| Compound | Space group | Method | Atomic volume [A^3/atom] |
|---|---|---|---|
| CoLa2Ge | No. 160 | BEEF-vdW | 29 |